Simulation summary

DFT (r2SCAN) run on Sc2InO (Cmcm) finished: phonon MFP at 50% of cumulative κ_L at 300 K from the Boltzmann transport equation with r2SCAN = 26.0 nm, Γ_4ph/Γ_total of heat-carrying phonons at 300 K (r2SCAN, BTE) = 10.8 %